Calculated properties

Q: What does PBEsol give for BaCa3La2Nb2O12 (Pm) (remark: doubtful: the cell and its end members may not have kept one structure)?
A: The ΔH$_{mix}$ relative to Ba$_2$LaNbO$_6$ (C2/m) and Ca$_2$LaNbO$_6$ (C2/m) is 16.10 meV/atom.